1. interstitial N$_2$ molecule in amorphous In-Ga-Zn oxide (In:Ga:Zn = 2:1:2), at a site beside a void where it rests at charge 0 as an N2 molecule, with N bonded to no metal, and N bonded to Zn at 2.34 Å, Fermi level at the conduction band minimum, against N2 gas: HSE06 (relaxed in HSE06) (remark: a learned potential made the glass; not checked against measurements; without dispersion; one site in one model) formation energy in charge state 0 1.72 eV
2. the gas-phase dissociative ionization e⁻ + Fe(O2CH) → Fe + O2CH⁺ (rearranged) + 2 e⁻: CCSD(T)//ωB97X-D3(BJ) (remark: not checked against measurements; a ground state's spin is unsure) thermodynamic threshold energy at 0 K 11.36 eV
3. an O vacancy in amorphous In-Ga oxide (In:Ga = 1:2), 180-atom sample no. 4: DD-PBE0 + transition-state theory with r2SCAN prefactors (remark: a learned potential made the glass; not checked against measurements; corrected for the glass's own relaxation) trap-limited defect diffusivity at 100 °C as log10(D in cm²/s), E$_F$ at the CBM, trapping in charge state 0 -25.7, trap-limited defect diffusivity at 200 °C as log10(D in cm²/s), E$_F$ at the CBM, trapping in charge state 0 -20.2, trap-limited defect diffusivity at 300 °C as log10(D in cm²/s), E$_F$ at the CBM, trapping in charge state 0 -16.7, trap-limited defect diffusivity at 400 °C as log10(D in cm²/s), E$_F$ at the CBM, trapping in charge state 0 -14.2
4. (2,4-dimethylpentadienyl)(ethylcyclopentadienyl)ruthenium adsorbed on β-Si3N4(0001) with 6.0 F and 6.0 NH per nm², coverage 0.67 per nm², intact: ωB97M-V//r2SCAN+rVV10 (remark: not checked against measurements) ΔE$_{ads}$ (negative means binding) -0.75 eV
5. Ru(0001) (clean surface), reaction Ru(chd)(CO)3 → Ru(chd)(CO)2* + CO* (Ru(chd)(CO)3 = tricarbonyl(1,3-cyclohexadiene)ruthenium) at a full inhibitor layer of 3-hexyne (bound by hexyne → C6H9* + ½ H2; 3.2 per nm²), less one molecule per cell,, 1.57 nm² cell: r2SCAN+rVV10 (remark: not checked against measurements; other bonds change too; the inhibitors move aside, over an unknown barrier; the top may be a constrained point on the way into the layer) ΔE$_{TS}$ (vs. separated reactants) -0.17 eV, change in transition-state energy on inhibition, inhibited minus uninhibited, most favourable site on each surface 3.89 eV
6. clean GaAs (111)A substrate with the (2×2) surface structure, reaction CBr4(g) → CBr3* + Br* (dissociative adsorption; CBr3 goes to the As atom and Br to the Ga atom) at two bonded surface atoms (bare Ga and bare As), 1.66 nm² cell: r2SCAN+rVV10 (remark: this method missed its lab check on barriers; other bonds change too) activation energy of the reverse reaction 1.46 eV
7. Al-doped HfO2/SiO2 on Si(001), O atom (bonded to 2 Hf at 1.88 to 1.98 Å with an angle of 136°; 4.0 Å into the amorphous HfO2 from the SiO2/HfO2 interface nearest the channel's upper face) in a stack: r2SCAN ΔSCF on HSE06 geometries (remark: atoms' shifts narrowly missed their lab check; one small model of the interface; a final state kept from drawing electrons into an empty level; includes this model's interface dipole) O 1s photoelectron peak shift in binding energy, zeroed at the mean line within the amorphous SiO$_2$ film on the channel's upper side -1.41 eV
8. gaseous As(tBu), name: (tert-butyl)arsenic: ωB97M-V//ωB97X-D3(BJ) weight of As-centered 4p orbitals in the relaxed anion's excess-electron orbital 94 %, r$_{rms}$ of the extra electron's orbital in the relaxed anion 1.9 Å
9. gaseous GeCl3(OPh), name: trichloro(phenoxy)germane: ωB97X-D3(BJ) Hirshfeld charge on Ge 0.49 e, minimum Hirshfeld charge on a single Cl atom -0.11 e, maximum Hirshfeld atomic charge q$_{max}$(Cl) -0.10 e, Hirshfeld charge on the phenoxo ligand -0.16 e
10. α-cristobalite SiO2(101) with 4.9 Si-CH3 per nm², F atom (bonded to C of the surface) of reacted F2 (split into CH3F (with CH3 from the slab, with no bond to the surface) and F (on Si)), coverage 0.61 per nm²: PBEsol ΔSCF on r2SCAN+rVV10 geometries (remark: its lab check passed, but had no case like this; other products may be lower) E$_B$(F 1s) (adsorbate-free surface E$_{vac}$ = 0, calibrated to one experimental line) 691.52 eV
11. an O vacancy in amorphous InGaZnO4 (cooled at 3 K/ps), mean over sites, Fermi level at the conduction band minimum, against ½O2: HSE06 (relaxed in HSE06) (remark: a learned potential made the glass; not checked against measurements; some of its traps are shallow in r2SCAN, and may ionise in a larger cell) formation energy in charge state 0 3.50 eV
12. hydrogenated a-Si containing 10 atomic percent hydrogen (represented by H$_{12}$Si$_{108}$), reaction Si-Si + H2 → Si-H + H-Si of one molecule with one Si-Si bond, lowest found in a search over such bonds: r2SCAN+rVV10 (remark: barely checked against measurements; a learned potential made the glass; some cells of the glass have a lower form; probably about 0.2 eV too low, to judge by coupled cluster on molecules) E(TS) − E(free molecule) − E(empty glass) 0.87 eV